Calculated properties

At the DFT (r2SCAN) level, Ti3Ta2MoB4 (space group Amm2) shows a resistivity × MFP, worst axis of 15.8 ×10⁻¹⁶ Ω m².
At the DFT (r2SCAN) level, Pd3S4 (space group Fd-3m) shows a formation energy from the elements of -0.33 eV/atom.
According to DFT (r2SCAN), YNi2Cu10 (space group Fmmm) has a perceptual lightness L* of 83, a colour parameter a* of -1, a CIELAB yellow-blue coordinate b* of 3 and a chroma C* of 3.
At the DFT (r2SCAN) level, Sc5Co2Pt (space group I4/mcm) shows a 3d-projected local density of states at the Fermi level per eV per scandium atom of 0.73, a 3d-projected local density of states at the Fermi level per eV per cobalt atom of 0.48 and a 5d-projected local density of states at the Fermi level per eV per platinum atom of 0.091.
According to DFT (r2SCAN), MgInGaS4 (space group I-4) has a S 3p orbital occupancy per atom of 4.8 and a VBM-referenced center of mass of the occupied S 3p partial DOS of -1.81 eV.
At the r²SCAN+rVV10 level, K2SrPbBr6 (space group P21/c) shows a K 3p orbital occupancy per atom of 6.0, a VBM-referenced center of mass of the occupied K 3p partial DOS of -12.08 eV, a Pb 6s orbital occupancy per atom of 2.0, a VBM-referenced center of mass of the occupied Pb 6s partial DOS of -6.07 eV, a Pb 6p orbital occupancy per atom of 1.4 and a Br 4p orbital occupancy per atom of 5.7.
At the DFT (r2SCAN) level, NaLaCu2F8 (space group I422) shows a density-of-states mass of conduction electrons of 28 mₑ, a CB effective density of states at 300 K of 3.6e+21 cm^-3, an energy offset of the next same-spin conduction band of 0.00 eV, a valence-band hole effective mass of 46 mₑ, a hole DOS effective mass of 18 mₑ and a 300 K effective density of valence-band states N_V of 2e+21 cm^-3.
At the DFT (r2SCAN) level, La2CoRuSi2 (space group P-4m2) shows a Co–Si nearest-neighbor distance of 2.37 Å, a Ru–Si nearest-neighbor distance of 2.37 Å and a La–Co nearest-neighbor distance of 3.08 Å.
At the r²SCAN+rVV10 level, C20H14CuN10O14S4 (space group P-1) shows a Cu 3d orbital occupancy per atom of 9.2, a VBM-referenced center of mass of the occupied Cu 3d partial DOS of -2.02 eV, a C 2p orbital occupancy per atom of 2.5, a VBM-referenced center of mass of the occupied C 2p partial DOS of -5.30 eV, an O 2p orbital occupancy per atom of 4.4 and a VBM-referenced center of mass of the occupied O 2p partial DOS of -3.88 eV.
According to r²SCAN+rVV10, CsPaPt2Sb2 (space group P-3m1) has an interband imaginary permittivity ε″ at 3 eV of 9.6 and an interband imaginary permittivity ε″ at 5 eV of 8.3.
According to DFT (r2SCAN), Co2Ni9Ir (space group P4/mmm) has a saturation magnetisation μ_0M_s of 1.02 T and a P(E_F) of -69 %.
At the DFT (r2SCAN) level, Ti3Co2Ni (space group P-3m1) shows a m(Ni) of -0.58 μB.